When a (101) slab of YbNi2B2C (ytterbium nickel borocarbide) in I4/mmm, #139 (outermost layer half a layer of Yb, subsurface Ni) is calculated with r2SCAN, the average surface stress (fxx + fyy)/2 (positive in tension) is 0.7 N/m.

When a (112) slab of Sr3AlO4F in I4/mcm, #140 (outermost layer half a layer of Sr4O2, subsurface 2 O, from the bulk band edges) is calculated with HSE06, the EA is -2.29 eV.

We ran r²SCAN with HSE06 band edges on Mg2HfO4 in C2/m (remark: only lower bounds) and found that its p-type pinning level above the valence band edge is 1.74 eV and its n-type Fermi-level limit below the conduction band edge is -0.14 eV.

We ran r2SCAN on a (110) slab of B2 DyMg (outermost layer DyMg, subsurface DyMg) and found that its γ_surf is 1.04 J/m².

We ran r²SCAN+rVV10 on the (001) surface of La6P3SeS2 in C2/m (ending in P over La and Se) and found that its work function Φ is 4.12 eV.

We ran r2SCAN on a (21-30) slab of demartinite (KSF) (outermost layer F, subsurface F, half a layer of F, half a layer of K, half a layer of F, F, KSi and F, from the bulk band edges) and found that its ionization potential is 8.87 eV.

We ran HSE06 on a Cl-on-Se substitution in PtGeSe in Pca21, #29 (remark: further charges may be stable) and found that its ε(+1/0) − Ev is 0.85 eV and its Ec − ε(+1/0) is 0.00 eV.

We ran r²SCAN+rVV10 with HSE06 band edges on antisite In on the Al sublattice in ordered In0.25Al0.75Sb in P-43m, #215 (in the growth that favours it most) and found that its formation energy (EF = Eg/2) is -0.01 eV.

When Ta vacancy in wolframite-type GaTaO4 in P2/c (in the growth that favours it most) is calculated with r²SCAN with HSE06 band edges (remark: further charges may be stable), the formation energy (EF = Eg/2) is 6.65 eV.

When a (0001) slab of alpha-tristrontium phosphate (outermost layer Sr, subsurface 3 O) is calculated with r2SCAN, the average surface stress (fxx + fyy)/2 (positive in tension) is 0.3 N/m.

When a Li-on-Zn substitution in stannite-type CZGeSe (in the growth that favours it most) is calculated with r²SCAN with HSE06 band edges, the energy of formation for net charge 0 with the electron chemical potential at the VBM is 0.53 eV and the energy of formation for net charge -1 with the electron chemical potential at the VBM is 0.57 eV.

We ran r2SCAN on the (010) surface of Zr6O11 in Pmm2 (ending in Zr3O6 over Zr3O5, from the bulk band edges) and found that its ionization potential is 2.83 eV.

We ran HSE06 on a (010) slab of C14H13AgBF4N5 in P-1, #2 (outermost layer H (out of HF), subsurface F, F (out of HF) and H, from the bulk band edges) and found that its EA is 3.23 eV.

We ran r²SCAN with HSE06 band edges on an O vacancy in ZnGa2O4 (zinc gallium oxide) in Imma, #74 (site 8h at 0 0.01 0.24) (remark: further charges may be stable) and found that its ε(+2/+1) − Ev is 2.10 eV, its Ec − ε(+2/+1) is 1.26 eV, its ε(+1/0) − Ev is 2.20 eV and its Ec − ε(+1/0) is 1.17 eV.

We ran r²SCAN+rVV10 on a (0001) slab of Bi10Se3 in R-3m, #166 (outermost layer Se, subsurface Bi and, on the other side, outermost layer Bi, subsurface Bi, Bi, Bi, Bi, Bi and Bi) and found that its average surface formation energy is 0.26 J/m² and its mean tensile surface stress averaged over in-plane directions is 0.7 N/m.

When the (111) surface of Ni3CdN in Pm-3m (ending in half a plane of N over Ni3Cd) is calculated with r2SCAN, the work function Φ is 4.93 eV.